Compound, Case, Theory, Remark, min E_seg vs. substitutional solute in bulk Cu (E_seg < 0: segregation favored) [eV]
Zr at the fcc Cu Σ5 (210)[001] symmetric tilt GB, one solute atom per 0.86 nm², RPBE, the same calculation in r2SCAN missed its lab check, -0.88